Calculations on Mn2InAl in P4/mmm with optB86b-vdW yield a DOS near EF (about ±0.2 eV) of 0.451 states/eV per atom, an avg. Fermi velocity vF of 4.176 10⁵ m/s and a spin polarization around the Fermi energy of -26.32 %. Calculations on Fe3Zn in Immm, no. 71 with r²SCAN yield a DOS near EF (about ±0.2 eV) of 0.545 states/eV per atom, an avg. Fermi velocity vF of 4.409 10⁵ m/s, a spin polarization around the Fermi energy of -47.24 %, a largest atomic spin magnetic moment of 2.743 μB and a relative energy vs. the Fm-3m polymorph of -17.55 meV/atom. With r²SCAN, we obtain for Ti2Pd3NiGe3 in Amm2 (-1.5% biaxial strain in the (001) plane) a DOS near EF (about ±0.2 eV) of 0.852 states/eV per atom, a strain energy per atom of 5.310 meV/atom and an average in-plane stress (tensile positive) of -3.679 GPa. Calculations on Au3TaTe4 in P-42m, no. 111 (-1% biaxial strain in the (001) plane) with optB88-vdW yield a DOS near EF (about ±0.2 eV) of 0.096 states/eV per atom. With r²SCAN, we obtain for FeO6Sr2Ta in P4/mmm, no. 123 (+3% biaxial strain in the (001) plane) a DOS near EF (about ±0.2 eV) of 0.103 states/eV per atom, a spin polarization around the Fermi energy of -56.25 %, a largest atomic spin magnetic moment of 4.110 μB, a strain energy per atom of 22.95 meV/atom and an average in-plane stress (tensile positive) of 9.478 GPa. With GGA-PBEsol, we obtain for TiSi (titanium monosilicide) in Cmmm, no. 65 a DOS near EF (about ±0.2 eV) of 0.538 states/eV per atom and an avg. Fermi velocity vF of 4.350 10⁵ m/s. Calculations on Ge2Pd5Sr in Immm, no. 71 (at 3 GPa) with TASK yield a DOS near EF (about ±0.2 eV) of 0.371 states/eV per atom. Calculations on AuBa2Ca in Pmmn, no. 59 (-2.4% biaxial strain in the (100) plane, other dimensions held) with r²SCAN yield a DOS near EF (about ±0.2 eV) of 1.099 states/eV per atom, a strain energy per atom of 6.023 meV/atom and an average in-plane stress (tensile positive) of -0.881 GPa. With GGA-PBEsol, we obtain for Ag5AlNiRu in Pmm2, no. 25 a DOS near EF (about ±0.2 eV) of 0.743 states/eV per atom, a spin polarization around the Fermi energy of -19.32 % and a largest atomic spin magnetic moment of 0.486 μB. Calculations on MgRh4TiZn2 in P4/mmm, no. 123 (+2.4% shear strain between [100] and [001]) with r²SCAN yield a DOS near EF (about ±0.2 eV) of 0.355 states/eV per atom, a strain energy per atom of 2.484 meV/atom and a shearing stress of 2.374 GPa. With LDA, we obtain for Co3PtNi2 in P2/m a DOS near EF (about ±0.2 eV) of 1.226 states/eV per atom, a spin polarization around the Fermi energy of -69.32 % and a largest atomic spin magnetic moment of 1.681 μB. With HSE, we obtain for AgBiZn in C2/m, no. 12 a DOS near EF (about ±0.2 eV) of 0.208 states/eV per atom. Calculations on Ge2NiRuSm in I-4m2, no. 119 (at 3 GPa) with HSE yield a DOS near EF (about ±0.2 eV) of 0.384 states/eV per atom, a spin polarization around the Fermi energy of 36.74 % and a largest atomic spin magnetic moment of 5.785 μB. With GAM, we obtain for Co2Ge2Ni in P4/mbm, no. 127 a DOS near EF (about ±0.2 eV) of 0.774 states/eV per atom. With r²SCAN, we obtain for Cd2Hg3Te5 in R-3m, no. 166 (remark: doubtful: the k-mesh, or the interpolation on it, may be too coarse) a DOS near EF (about ±0.2 eV) of 0.458 states/eV per atom. With r²SCAN, we obtain for BiPTl2 in I-42d, no. 122 a DOS near EF (about ±0.2 eV) of 0.093 states/eV per atom. With v2-sregTM, we obtain for SmFe2C2 in I4/mmm a DOS near EF (about ±0.2 eV) of 1.121 states/eV per atom, a spin polarization around the Fermi energy of 55.96 % and a largest atomic spin magnetic moment of 5.324 μB. Calculations on BaLa4Y4 in I4/mmm with GGA-PBEsol yield a DOS near EF (about ±0.2 eV) of 1.516 states/eV per atom, a shear modulus (VRH average) of 19.64 GPa, a Young's modulus E in the Hill approximation of 48.37 GPa, an elastic stiffness constant C11 of 61.06 GPa, an elastic stiffness constant C12 of 4.33 GPa and an elastic stiffness constant C13 of 22.81 GPa. With GGA-PBEsol, we obtain for LaC2 in C2/c a DOS near EF (about ±0.2 eV) of 0.308 states/eV per atom, a shear modulus (VRH average) of 37.93 GPa, a Young's modulus E in the Hill approximation of 99.80 GPa, a Hill-averaged Poisson ratio of 0.315, a longitudinal wave speed cL in a polycrystal of 5.086 km s⁻¹ and a polycrystalline shear wave velocity of 2.641 km s⁻¹. With TM, we obtain for InIrRh6 in P4/mmm, no. 123 (remark: doubtful: the average over energy may be far from the value at the Fermi level itself, and can even change the other way) a DOS near EF (about ±0.2 eV) of 0.878 states/eV per atom. Calculations on CdMnPdTi in Pmmm, no. 47 (+1.5% biaxial strain in the (010) plane, other dimensions held) with GGA-PBEsol (remark: doubtful) yield a DOS near EF (about ±0.2 eV) of 0.861 states/eV per atom, an avg. Fermi velocity vF of 2.709 10⁵ m/s, a spin polarization around the Fermi energy of -45.47 %, a largest atomic spin magnetic moment of 2.631 μB, a strain energy per atom of 4.769 meV/atom and an average in-plane stress (tensile positive) of 3.541 GPa. Calculations on PdPt2SbTe in P21/m (on the lattice of PdPt2AsTe) with GGA-PBEsol (remark: doubtful: the cells may differ in a second way, such as a distortion that only some of them made, so their differences needn't come from the stated change) yield a DOS near EF (about ±0.2 eV) of 0.361 states/eV per atom. Calculations on C2NbZr2 in Immm, no. 71 with r2SCAN+rVV10 yield a DOS near EF (about ±0.2 eV) of 0.461 states/eV per atom. With vdW-DF2, we obtain for Nb8Cd in I4/mmm a DOS near EF (about ±0.2 eV) of 1.181 states/eV per atom. Calculations on FeNi2Ga in P4/mmm (at 7.5 GPa) with PBEsol+SOC yield a DOS near EF (about ±0.2 eV) of 0.886 states/eV per atom, a largest atomic spin magnetic moment of 2.331 μB and a maximum magnitude of the site-projected orbital moment of 0.081 μB. With GGA-PBEsol, we obtain for Al4CoPd3Sr2 in P-4m2, no. 115 (on the lattice of Sr2CoPd3Ga4) a DOS near EF (about ±0.2 eV) of 0.612 states/eV per atom, a spin polarization around the Fermi energy of 5.81 % and a largest atomic spin magnetic moment of 0.221 μB. With r2SCAN+D3(BJ), we obtain for HfTaSnSe6 in Cm (at 1.5 GPa) a DOS near EF (about ±0.2 eV) of 0.227 states/eV per atom. Calculations on Ni5Ru4 in I4/mmm, no. 139 with LDA yield a DOS near EF (about ±0.2 eV) of 1.501 states/eV per atom. With HSE06+D3(BJ), we obtain for TaSe2 (tantalum(IV) selenide) in Fmm2, no. 42 a DOS near EF (about ±0.2 eV) of 0.620 states/eV per atom and an avg. Fermi velocity vF of 3.488 10⁵ m/s. With r²SCAN, we obtain for HgPbSe2 in C2/m, no. 12 a DOS near EF (about ±0.2 eV) of 0.122 states/eV per atom. Calculations on MgSc4Al5 in P4/mmm (+3% biaxial strain in the (001) plane) with optB86b-vdW yield a DOS near EF (about ±0.2 eV) of 0.642 states/eV per atom. With r2SCAN+D3(BJ), we obtain for Hf2S4Se2Ti in P-3m1, no. 164 a DOS near EF (about ±0.2 eV) of 0.074 states/eV per atom.